Task: estimate the DFT-r2SCAN result for the recoil ejection of F from the surface of Si(100)-(2×1), with one OH and one H on each dimer, and every OH on the same side of the row, then modified (OH replaced by F: 2.5 per nm²) (kick along the outward normal to the F atom, which has 1 F-Si bond to the surface and lies 0.60 Å below the highest atom, 1.18 nm² cell at 0 K) (remark: Bader's method divides the host's own bonds unreliably).
Answer: average Bader charge on the bonded Si neighbours prior to recoil 0.77 e